Formula & Symmetry & System & Theory & Result \\
\hline
L10 NiZn & P4/mmm & - & DFT (PBE) & lowest zone-centre optic mode frequency (negative when imaginary) 207.1 cm-1 \\
ZrWN & Cm & - & PET-MAD-S 1.6 (machine-learned potential) & lowest zone-centre optic mode frequency (negative when imaginary) 90.35 cm-1 \\
InAlO$_3$ & R32 & uniaxial strain ∥ [0001]: +1.5% & DFT (PBEsol) & lowest zone-centre optic mode frequency (negative when imaginary) 150.0 cm-1; orientationally averaged electronic relative permittivity ε$_r$,∞ 4.129; direction-averaged n(0) 2.032; n$_e$ − n$_o$ -0.068 \\
GeSi7 & Pm & +4.5% shear strain between [010] and [100] & DFT (PBEsol) & lowest zone-centre optic mode frequency (negative when imaginary) 76.61 cm-1 \\
WSSe & - & freestanding sheet, both in-plane lattice constants changed by -1.6% & CHGNet 0.3.0 (machine-learned potential) & lowest zone-centre optic mode frequency (negative when imaginary) 155.7 cm-1 \\
GeSi$_2$ & I-4m2 & uniaxial strain ∥ [001]: +2% & Tersoff (force field) & lowest zone-centre optic mode frequency (negative when imaginary) 150.8 cm-1 \\
2H-MoTe2 & P63/mmc & +2% uniaxial strain along [11-20], other dimensions held & rev-vdW-DF2 & lowest zone-centre optic mode frequency (negative when imaginary) 23.34 cm-1 \\
BaPbZr$_2$O$_6$ & Pmm2 & - & DFT (r2SCAN) & lowest zone-centre optic mode frequency (negative when imaginary) 40.52 cm-1; orientationally averaged electronic relative permittivity ε$_r$,∞ 4.949; direction-averaged n(0) 2.224 \\
In4P2AsSb & P-4m2 & -0.75% biaxial strain in the (001) plane & PBE+D3(BJ) & lowest zone-centre optic mode frequency (negative when imaginary) 48.40 cm-1 \\
VGeO$_4$ & Cmmm & - & DFT (PBE) & lowest zone-centre optic mode frequency (negative when imaginary) 147.7 cm-1 \\
Sc$_2$AlN$_3$ & I4/mmm & +2.4% biaxial strain in (110), no Poisson relaxation & PET-OMat-S+D3(BJ) (machine-learned potential) & lowest zone-centre optic mode frequency (negative when imaginary) -129.0 cm-1 \\
lonsdaleite (C) & P6$_3$/mmc & - & DFT-LDA & lowest zone-centre optic mode frequency (negative when imaginary) 530.2 cm-1 \\
H$_2$ZnO$_2$ & - & freestanding sheet & DFT (r2SCAN) & lowest zone-centre optic mode frequency (negative when imaginary) 229.0 cm-1 \\
ordered Mg$_{0.5}$Zn$_{0.5}$SiO$_3$ & Cm & - & MACE-MPA-0 (machine-learned potential) & lowest zone-centre optic mode frequency (negative when imaginary) 103.5 cm-1 \\
PtGe$_3$Se$_3$Te & P4/mmm & - & MACE-MPA-0 (machine-learned potential) & lowest zone-centre optic mode frequency (negative when imaginary) -61.92 cm-1 \\
SrNi2As2 & I4/mmm & - & RPBE & lowest zone-centre optic mode frequency (negative when imaginary) -63.09 cm-1 \\